SnFe₂CrC in C2/m / r²SCAN / EFG Vzz (Sn): -10.2 ×10²¹ V/m² / (Vxx − Vyy)/Vzz at the Sn site: 0.68 / EFG Vzz (C): -0.55 ×10²¹ V/m² / (Vxx − Vyy)/Vzz at the C site: 0.66